First-principles data

formula	case	method	remark	oxygen-17 quadrupolar coupling C_Q [MHz]	electric field gradient asymmetry parameter
low-density a-InGaZnO4 (ρ = 4.75 g/cm³)	O atom (bonded to 1 Ga and 2 Zn; 3.92 Å from the defect) at interstitial H (charge -1; as H on metal; nearest metals Zn at 1.7 Å, In at 1.8 Å, Zn at 2.9 Å, In at 3.2 Å and Ga at 3.3 Å)	r2SCAN meta-GGA	such values missed their lab check; a learned potential made the glass; usually not the lowest form at this charge	5.06	0.33